monoclinic ZrO2 in P21/c, No. 14, Ge replacing Zr, charge +1, spin 1/2, about C1 symmetry, nucleus: Ge with 6 O at 1.85 to 2.18 Å, part of the defect, 2.88 Å from the atom with the most spin by HSE → ⁷³Ge NQCC (eQV_zz/h) -23.0 MHz, η 0.06, net spin within the atom's Voronoi cell -0.003 electrons, spin-up minus spin-down p occupation in the atom's PAW sphere -0.002 electrons, d-orbital spin population in the atom's PAW sphere -0.001 electrons
β-Si3N4(0001) surface with 6.0 NH2/nm² and 6.0 NH/nm², reaction N-H* + Hf(NMe2)4 → N-Hf(NMe2)3* + HNMe2 (first ligand exchange), slab model with a 1.50 nm² lateral cell by r²SCAN+rVV10 → d_Hf-N (new bond, final state) 2.12 Å
gaseous Ta(OMe), name: methoxotantalum by ωB97M-V//ωB97X-D3(BJ) (remark: a ground state's spin is unsure) → energy change of the cation on relaxation from the neutral geometry -0.08 eV
γ-TiCu in P4/nmm, r2SCAN structure by GGA-PBEsol → ρλ along the a axis at constant λ 9.60 ×10⁻¹⁶ Ω m², c-axis ρ₀λ figure of merit in the constant-mean-free-path approximation 14.2 ×10⁻¹⁶ Ω m², ρλ product (constant mean free path, from the direction-averaged conductivity) 10.8 ×10⁻¹⁶ Ω m²